| Formula | Symmetry | Case | Functional | Remark | Energy of formation [eV] |
|---|---|---|---|---|---|
| ordered Cd0.5Hg0.5Te | P1 | v_Hg^0 defect (2-fold site), 24 atoms per supercell, pure elements as reference | PBEsol | doubtful: it includes the strain energy of another functional's geometry | 1.00 |